{"compound": "ordered Sc0.4Ga0.4Al0.2N", "space_group": "No. 160", "method": "PET-OMAD-S+D3(BJ) (machine-learned potential)", "formation energy from the elements [eV atom⁻¹]": -1.27}
{"compound": "SrMn2As2", "space_group": "P-3m1", "system": "spins ferromagnetic", "method": "LDA", "remark": "doubtful: it includes the strain energy of another functional's geometry", "formation energy from the elements [eV atom⁻¹]": -0.37}
{"compound": "V4Fe2C", "space_group": "No. 227", "method": "PBE", "formation energy from the elements [eV atom⁻¹]": -0.26}
{"compound": "Ge2HfTiO6", "space_group": "P4/mmm", "method": "LDA", "remark": "doubtful: it includes the strain energy of another functional's geometry", "formation energy from the elements [eV atom⁻¹]": -2.31}
{"compound": "Cd2TeSe", "space_group": "P4/mmm", "method": "r²SCAN+rVV10", "formation energy from the elements [eV atom⁻¹]": -0.48}
{"compound": "Ge11C", "space_group": "No. 8", "method": "r2SCAN", "formation energy from the elements [eV atom⁻¹]": 0.20}
{"compound": "Ag2PbPAs", "space_group": "P4mm", "method": "LDA", "formation energy from the elements [eV atom⁻¹]": 0.28}
{"compound": "ordered In0.75Ga0.25Te0.25Se0.75", "space_group": "No. 156", "method": "PBE+D3(BJ)", "formation energy from the elements [eV atom⁻¹]": -0.43}
{"compound": "FeB-type ZrSi", "method": "PET-OMAD-S (machine-learned potential)", "formation energy from the elements [eV atom⁻¹]": -1.03, "observed": "formation enthalpy = -37 kcal/mol (FeB type, 298 K)"}
{"compound": "Hf3Zr5Si8", "space_group": "Pm", "method": "WC", "formation energy from the elements [eV atom⁻¹]": -0.98}
{"compound": "NaMnTlO3", "space_group": "No. 70", "method": "PBE+U", "formation energy from the elements [eV atom⁻¹]": -1.58}
{"compound": "Ga6PN5", "space_group": "P31m", "method": "PBEsol", "formation energy from the elements [eV atom⁻¹]": -0.45}
{"compound": "LiLaCdP2", "space_group": "No. 47", "method": "PBEsol", "formation energy from the elements [eV atom⁻¹]": -0.80}
{"compound": "NaBiTi2O6", "space_group": "No. 99", "method": "MACE-MPA-0+D3(BJ) (machine-learned potential)", "remark": "doubtful: it relaxed to a cell whose proportions differ from the given one's by over 8%", "formation energy from the elements [eV atom⁻¹]": -2.63}
{"compound": "ordered Sn0.5Si0.5O2", "space_group": "No. 4", "method": "SevenNet-l3i5 (machine-learned potential)", "formation energy from the elements [eV atom⁻¹]": -2.02}
{"compound": "Ta3WC4", "space_group": "C2/c", "method": "SevenNet-l3i5 (machine-learned potential)", "formation energy from the elements [eV atom⁻¹]": -0.42}
{"compound": "CuSn2ZnO4", "space_group": "No. 99", "method": "rev-vdW-DF2", "formation energy from the elements [eV atom⁻¹]": -1.11}
{"compound": "NaCl-type GdAs", "method": "r²SCAN+D3(BJ)", "formation energy from the elements [eV atom⁻¹]": -1.77, "observed": "formation enthalpy = -74.4 kcal/mol (NaCl structure)"}
{"compound": "Hf3N2", "space_group": "No. 160", "method": "PET-OMat-S (machine-learned potential)", "formation energy from the elements [eV atom⁻¹]": -1.42}
{"compound": "Mg2HfGeO6", "space_group": "R3", "method": "LDA", "formation energy from the elements [eV atom⁻¹]": -3.05}
{"compound": "PtNi4Cu5", "space_group": "No. 123", "method": "rev-vdW-DF2", "formation energy from the elements [eV atom⁻¹]": 0.04}
{"compound": "ScVAs2", "space_group": "No. 166", "method": "PBE", "remark": "doubtful: it includes the strain energy of another functional's geometry", "formation energy from the elements [eV atom⁻¹]": -0.78}
{"compound": "LaSi2TaO8", "space_group": "No. 119", "method": "PBE", "formation energy from the elements [eV atom⁻¹]": -2.77}
{"compound": "IrPtSi2", "space_group": "No. 25", "method": "PBE", "formation energy from the elements [eV atom⁻¹]": -0.56}
{"compound": "TiW", "space_group": "Pm-3m", "method": "PBE", "remark": "doubtful: it includes the strain energy of another functional's geometry", "formation energy from the elements [eV atom⁻¹]": 0.09}
{"compound": "BaTiGe", "space_group": "No. 129", "method": "MACE-MPA-0 (machine-learned potential)", "formation energy from the elements [eV atom⁻¹]": -0.45}
{"compound": "ordered CdS0.5Se0.25Te0.25", "space_group": "No. 65", "method": "LAK", "remark": "doubtful: it includes the strain energy of another functional's geometry", "formation energy from the elements [eV atom⁻¹]": -0.55}
{"compound": "ordered Sn0.75Si0.25O2", "space_group": "No. 71", "method": "revPBE", "remark": "doubtful: it includes the strain energy of another functional's geometry", "formation energy from the elements [eV atom⁻¹]": -1.59}
{"compound": "MnGa2As3O12", "space_group": "C2", "method": "PBE+U", "formation energy from the elements [eV atom⁻¹]": -1.86}
{"compound": "SbGaNAs", "space_group": "No. 156", "method": "PBEsol", "formation energy from the elements [eV atom⁻¹]": 0.25}
{"compound": "ordered CdSnS1.5Te0.5", "space_group": "No. 47", "method": "BLYP", "remark": "doubtful: it includes the strain energy of another functional's geometry", "formation energy from the elements [eV atom⁻¹]": -0.44}
{"compound": "NbReS3Se", "space_group": "No. 156", "method": "PBE+D3(BJ)", "formation energy from the elements [eV atom⁻¹]": -0.72}